Computed values

When tetragonal MgIn2GeN4 (I-42m) (biaxial ε∥ = -1%, (100) plane) is calculated with PBEsol, the strain-induced change in total energy is 1.554 meV atom⁻¹ and the average in-plane normal stress (+ tensile, − compressive) is -1.859 GPa.
When rhombohedral YSc2AlN4 (R-3m) (biaxial ε∥ = +1.6%, (10-10) plane) is calculated with PET-OMat-S (machine-learned potential), the strain-induced change in total energy is 6.734 meV atom⁻¹ and the average in-plane normal stress (+ tensile, − compressive) is 5.647 GPa.